| crystal | symmetry | functional | result |
|---|---|---|---|
| LaNi8P24 | Pm-3 | r²SCAN | density ρ 4.62 g/cm3; formation energy ΔE_cp relative to the most competing phases 63 meV atom⁻¹; E_coh per atom 4.09 eV/atom; density of states at the Fermi energy 0.43 per eV per atom |
| boron monoselenide | R-3m | r2SCAN+D4 | density ρ 4.57 g/cm3; formation energy ΔE_cp relative to the most competing phases 12 meV atom⁻¹ |